First-principles data

cubic Ca$_3$ZnO$_4$ (Pm$\bar{3}$m, No. 221) | revPBE | calculated band gap 1.15 eV
In6S7 (P21/m), on the lattice of In6Se7 | PBEsol | average nearest-neighbor distance ⟨d$_{NN}$⟩ 2.624 angstrom | avg. 1NN shell distance (S site) 2.712 angstrom
cubic SrPbTi$_2$O$_6$ (Fm$\bar{3}$m, No. 225) | SevenNet-0 (machine-learned potential) | K$_0$ 166 GPa
YAl5N6 (P3m1) | PET-OMat-S (machine-learned potential) | E$_f$ -1.35 eV per atom
Ba2OsCdC6 (Fm-3m) | PBEsol | volume per atom 15.9 Å3/atom
trigonal WMoS$_3$Te (P3m1, No. 156) | PET-MAD-S 1.6+D3(BJ) (machine-learned potential) | volume per atom 19.5 Å3/atom
trigonal MgCdSe$_2$ (P3m1, No. 156) | r2SCAN | calculated E$_g$^dir 1.913 eV
monoclinic Al$_4$P$_3$As (Pm, No. 6) | GFN1-xTB (tight binding) (remark: without LO-TO splitting) | highest Γ-point phonon frequency 394 cm⁻¹
beta-MgH$_2$ (Pa$\bar{3}$, No. 205) | PBEsol | calculated E$_g$^dir 3.269 eV
monoclinic CuBiBr$_2$I$_2$ (P2/m, No. 10) | HSE06 | calculated band gap 0.75 eV
ilmenite-type MgSnO$_3$ (R$\bar{3}$, No. 148) | r2SCAN | volume per atom 11.2 Å3/atom
tetragonal Cd$_2$TeSe (P$\bar{4}$m2, No. 115), -3% isotropic strain within the (001) plane | bond-order (force field) (remark: without LO-TO splitting) | highest Γ-point phonon frequency 225 cm⁻¹